Simulation summary

When interstitial F at the coincidence interface of Pnma NiSi(010) with Ta-terminated WC-type TaN(0001) (one solute per 1.42 nm² of interface, lattice-matched at 5:19 surface cells with a 7.4° twist, mismatch strain of 3.5% and -3% taken up by TaN) is calculated with r2SCAN (remark: not checked against measurements; an idealized interface, with no sites tried inside the TaN; the host has moments that may be an artifact; the conductor would break within itself first), the fracture-surface segregation energy of an interstitial solute relative to bulk NiSi, solute on the TaN side (negative if bound) is -5.71 eV.